DFT results

Within r2SCAN, Ta3CaSr4O12 in Im-3m is found to have a shear modulus μ of 83.3 GPa, a Young modulus of 213 GPa, a Poisson's ratio (μ) of 0.28, a density of 6.82 g/cc, a bulk modulus under hydrostatic loading of 162 GPa and an AU of 0.59. Zn9Ag2Sc in R-3m was studied in r2SCAN, where its shear modulus μ equals 46.7 GPa, its Young modulus equals 121 GPa, its Poisson's ratio (μ) equals 0.29, its density equals 7.69 g/cc, its bulk modulus under hydrostatic loading equals 96.3 GPa and its AU equals 0.33. ThCrSe3 in Pnma was studied in r2SCAN, where its shear modulus μ equals 32.2 GPa, its Young modulus equals 83.7 GPa, its Poisson's ratio (μ) equals 0.30, its density equals 7.26 g/cc, its bulk modulus under hydrostatic loading equals 67.7 GPa and its AU equals 0.41. Within r2SCAN, AlV6P in Pm-3 is found to have a shear modulus μ of 86.8 GPa, a Young modulus of 227 GPa, a Poisson's ratio (μ) of 0.30, a density of 5.84 g/cc, a bulk modulus under hydrostatic loading of 193 GPa and an AU of 0.12. Sr3ZrTi2O9 in P-3m1 was studied in r2SCAN, where its shear modulus μ equals 110 GPa, its Young modulus equals 273 GPa, its Poisson's ratio (μ) equals 0.25, its density equals 5.19 g/cc, its bulk modulus under hydrostatic loading equals 179 GPa and its AU equals 0.05. Within r2SCAN, B2 FeTi is found to have a shear modulus μ of 117 GPa, a Young modulus of 295 GPa, a Poisson's ratio (μ) of 0.26, a density of 6.79 g/cc, a bulk modulus under hydrostatic loading of 207 GPa and an AU of 0.40. Experiment gives it a density of 6.5 g/cm³ (298 K, as-cast). Within r2SCAN, RuCs2O4 in Pnma is found to have a shear modulus μ of 10.1 GPa, a Young modulus of 26.4 GPa, a Poisson's ratio (μ) of 0.31, a density of 4.51 g/cc, a bulk modulus under hydrostatic loading of 22.8 GPa and an AU of 0.33. V3Tl5Cl12 in P-62m was studied in r2SCAN+U+rVV10, where its shear modulus μ equals 10.1 GPa, its Young modulus equals 27.1 GPa, its Poisson's ratio (μ) equals 0.34, its density equals 5.01 g/cc, its bulk modulus under hydrostatic loading equals 28.8 GPa and its AU equals 1.4. Within r2SCAN, MgGeP in R-3m is found to have a shear modulus μ of 34.3 GPa, a Young modulus of 86.5 GPa, a Poisson's ratio (μ) of 0.26, a density of 3.14 g/cc, a bulk modulus under hydrostatic loading of 60.4 GPa and an AU of 0.76. Cu4IrY5 in P4/mmm was studied in r2SCAN, where its shear modulus μ equals 33.9 GPa, its Young modulus equals 89.5 GPa, its Poisson's ratio (μ) equals 0.32, its density equals 7.16 g/cc, its bulk modulus under hydrostatic loading equals 82.1 GPa and its AU equals 0.22. LaRh2Ga2 in P4/nmm was studied in r2SCAN, where its shear modulus μ equals 32.2 GPa, its Young modulus equals 89.0 GPa, its Poisson's ratio (μ) equals 0.38, its density equals 8.54 g/cc, its bulk modulus under hydrostatic loading equals 126 GPa and its AU equals 0.07. Zr3AsP2 in P6_3/mmc was studied in r2SCAN, where its shear modulus μ equals 77.8 GPa, its Young modulus equals 196 GPa, its Poisson's ratio (μ) equals 0.26, its density equals 5.93 g/cc, its bulk modulus under hydrostatic loading equals 137 GPa and its AU equals 0.54. La2O6S in C2/c was studied in r2SCAN, where its shear modulus μ equals 41.4 GPa, its Young modulus equals 110 GPa, its Poisson's ratio (μ) equals 0.33, its density equals 5.44 g/cc, its bulk modulus under hydrostatic loading equals 111 GPa and its AU equals 0.45. As measured, La2O6S (C2/c) has a density of 5.58 g/cm³ (X-ray density). RhNiMg in Imma was studied in r2SCAN, where its shear modulus μ equals 72.8 GPa, its Young modulus equals 189 GPa, its Poisson's ratio (μ) equals 0.30, its density equals 7.23 g/cc, its bulk modulus under hydrostatic loading equals 154 GPa and its AU equals 0.28. Zn5Ni in P-62m was studied in r2SCAN, where its shear modulus μ equals 47.6 GPa, its Young modulus equals 126 GPa, its Poisson's ratio (μ) equals 0.32, its density equals 8.19 g/cc, its bulk modulus under hydrostatic loading equals 119 GPa and its AU equals 0.43. C16H20N2 in P2_1/c was studied in r2SCAN+rVV10, where its shear modulus μ equals 5.2 GPa, its Young modulus equals 13.8 GPa, its Poisson's ratio (μ) equals 0.31, its density equals 1.25 g/cc, its bulk modulus under hydrostatic loading equals 12.0 GPa and its AU equals 3.8. ordered Sr0.75Ca0.25Zn2 in R3m was studied in r2SCAN, where its shear modulus μ equals 24.9 GPa, its Young modulus equals 62.9 GPa, its Poisson's ratio (μ) equals 0.27, its density equals 5.28 g/cc, its bulk modulus under hydrostatic loading equals 44.8 GPa and its AU equals 0.09. Within r2SCAN, Mn2CrNb3 in P4/mmm is found to have a shear modulus μ of 94.8 GPa, a Young modulus of 248 GPa, a Poisson's ratio (μ) of 0.31, a density of 8.44 g/cc, a bulk modulus under hydrostatic loading of 213 GPa and an AU of 0.62. Within r2SCAN, Fe6ScSi6 in P6/mmm is found to have a shear modulus μ of 112 GPa, a Young modulus of 273 GPa, a Poisson's ratio (μ) of 0.21, a density of 5.60 g/cc, a bulk modulus under hydrostatic loading of 158 GPa and an AU of 0.22. NiBiTe in Pmn2_1 was studied in r2SCAN, where its shear modulus μ equals 37.3 GPa, its Young modulus equals 97.0 GPa, its Poisson's ratio (μ) equals 0.30, its density equals 9.38 g/cc, its bulk modulus under hydrostatic loading equals 80.2 GPa and its AU equals 0.20. PaP2 in P4/nmm was studied in r2SCAN, where its shear modulus μ equals 67.2 GPa, its Young modulus equals 172 GPa, its Poisson's ratio (μ) equals 0.28, its density equals 8.29 g/cc, its bulk modulus under hydrostatic loading equals 129 GPa and its AU equals 0.11. Within r2SCAN+U, MoTaZn2O6 in P2_1/m is found to have a shear modulus μ of 84.2 GPa, a Young modulus of 221 GPa, a Poisson's ratio (μ) of 0.31, a density of 7.65 g/cc, a bulk modulus under hydrostatic loading of 198 GPa and an AU of 0.42. Within r2SCAN, AlFeMnS4 in P4_122 is found to have a shear modulus μ of 35.6 GPa, a Young modulus of 93.2 GPa, a Poisson's ratio (μ) of 0.31, a density of 3.41 g/cc, a bulk modulus under hydrostatic loading of 81.0 GPa and an AU of 0.69. Within r2SCAN+rVV10, RhAuBi4 in P4/mmm is found to have a shear modulus μ of 23.4 GPa, a Young modulus of 64.3 GPa, a Poisson's ratio (μ) of 0.38, a density of 11.9 g/cc, a bulk modulus under hydrostatic loading of 86.4 GPa and an AU of 0.92.